First-principles data

When IrIn6 (P4/mmm) (+1.5% isotropic strain within the (110) plane) is calculated with DFT-LDA, the computed bandgap is 0.0 eV.
We ran r2SCAN meta-GGA on MgCu2Ga (P4/mmm) (+1.2% shear deformation between [100] and [001]) (remark: without LO-TO splitting) and found that its maximum zone-center phonon frequency (no LO-TO splitting) is 305 cm^-1.